Simulation summary

Li$_{4}$SrP$_{2}$ (space group #166), phosphorus self-interstitial ($\mathrm{P_{i}}$) | r2SCAN with HSE06 band edges (remark: further charges may be stable) | E(3+/2+) - E$_{VBM}$ 0.25 eV | E$_{CBM}$ - E(3+/2+) 1.41 eV | E(2+/0) - E$_{VBM}$ 0.32 eV | E$_{CBM}$ - E(2+/0) 1.33 eV | E(0/1-) - E$_{VBM}$ 0.54 eV | E$_{CBM}$ - E(0/1-) 1.11 eV
RuPSe (space group #14), iodine-for-selenium substitution (ISe) | r2SCAN with HSE06 band edges | unpaired-spin count for q = +1 0.00 | unpaired-spin count for q = 0 1 | unpaired-spin count for q = -1 0.00
BaGa$_{2}$Se$_{4}$ (space group #66), antisite selenium on the gallium sublattice (SeGa), in the growth that favours it most | r2SCAN+rVV10 with HSE06 band edges | energy of defect formation with the Fermi level at the gap centre 1.58 eV
Ag2HgSnSe4 (space group Pmn21), dilute Si solute | r2SCAN+rVV10 (remark: it replaces Sn; with a chemical potential of -1.24 eV for the replaced atom) | solution energy referenced to the solute's elemental chemical potential -1.42 eV
zinc-blende SiGe, carbon-for-silicon substitution next to a boron-for-silicon substitution (CSi–BSi), an ordered alloy | hybrid DFT (HSE06) (remark: B_Si–C_Si(-1) can rearrange into a lower defect; B_Si(-1) can rearrange into a lower defect; C_Si(0) can rearrange into a lower defect) | E$_{b}$ for Fermi level at the valence band maximum (positive = bound) -0.12 eV | E$_{b}$ for Fermi level in the middle of the gap (positive = bound) -0.12 eV | E$_{b}$ for Fermi level at the conduction band minimum (positive = bound) -0.12 eV | E$_{b}$ for neutral defects (positive = bound) -0.12 eV
CuAu-I ordered InGaAs$_{2}$, silicon-for-gallium substitution next to a carbon-for-arsenic substitution (SiGa–CAs), an ordered alloy | DFT (r2SCAN) (remark: C_As–Si_Ga(0) can rearrange into a lower defect) | lowest total energy found for defects 4.84 Å apart minus that of the nearest pair in the 0 charge state 0.25 eV | lowest total energy found for defects 5.01 Å apart minus that of the nearest pair in the 0 charge state 0.25 eV
lanthanum oxytelluride (La$_{2}$O$_{2}$Te) (space group #139), (101) face, top layer half a plane of Te, then O, from the bulk band edges | DFT (r2SCAN) | conduction band minimum below the vacuum level 2.68 eV
LaCrO3 (space group Pm-3m), (210) surface, ending in half a plane of LaO over CrO2, from the bulk band edges | r2SCAN+U | E$_{vac}$ − E$_{VBM}$ 3.52 eV
cubic diamond (carbon), carbon self-interstitial next to substitutional beryllium ($\mathrm{C_{i}}$–$\mathrm{Be_{C}}$) | DFT (r2SCAN) | E$_{b}$ for ($\mathrm{Be_{C}}$–$\mathrm{C_{i}}$)$^{2-}$ from $\mathrm{Be_{C}}^{2-}$ + $\mathrm{C_{i}}^{0}$ (positive = bound) 0.76 eV
Ba2MgSi2O7 (space group C2/c), (010) surface, ending in 2 Ba over 2 O | DFT (r2SCAN) | energy of occupied surface states above the valence band maximum 0.20 eV | average surface stress (f$_{xx}$ + f$_{yy}$)/2 (positive in tension) 0.0 N/m
ScPdGa (space group Pnma), neutral Ga vacancy, Ga-rich | DFT (r2SCAN) | formation energy without structural relaxation 2.44 eV | change in total magnetization 0.0 μ_B
BeCN$_{2}$ (space group #122), nitrogen self-interstitial ($\mathrm{N_{i}}$) | r2SCAN with HSE06 band edges | unpaired-spin count for q = +1 0.00 | unpaired-spin count for q = 0 1 | unpaired-spin count for q = -1 0.00 | unpaired-spin count for q = -2 1 | unpaired-spin count for q = -3 0.00